DFT-PBEsol run on W₃NbMo₂Pt₂ [I2₁2₁2₁] (remark: doubtful) finished: energy relative to the composition-weighted average of W₃Mo₃Pt₂ and W₃Nb₃Pt₂ in their P4̄m2 forms = 1.234 meV atom⁻¹